crystal	case	method	remark	ICOHP_avg(Br–Sr) for introduced Br bound to 3 Sr (the highest of them more than 0.6 Å above that Br) [eV]	mean Br–Sr bond index ICOBI for added Br located more than 0.6 Å below the topmost of its 3 bonded Sr
bare SrO-terminated tetragonal SrTiO₃(001) after adsorption of 9.9 HBr per nm²	1.21 nm² cell	r2SCAN+rVV10	a lower structure may exist; a rebuilt layer, which a real surface needn't reach; from a provisional projection	-0.84	0.13